Calculated properties

1. orthorhombic Ag<sub>5</sub>ZnAl (space group Cmcm): r2SCAN mean Bader basin volume (Ag) 19.0 Å³, mean Bader basin volume (Zn) 14.5 Å³, mean Bader basin volume (Al) 10.4 Å³